Calculations on ScAlO$_3$ in I4/mcm, no. 140 (at a pressure of 4 GPa) with DFT-PBEsol yield an electron effective mass m* of 1.16 m₀.
Calculations on Ba$_3$Ti$_3$O$_8$ in C2/m, no. 12 (under uniaxial strain of +2% in the [100] direction) with DFT-PBE yield an a-axis lattice constant of 10.29 angstrom, a length of lattice vector b of 5.659 angstrom, a unit-cell edge length c of 7.000 angstrom, a mass density of 5.572 g cm⁻³, an average nearest-neighbour interatomic distance of 2.154 angstrom and a minimum first-shell distance around O of 1.903 angstrom.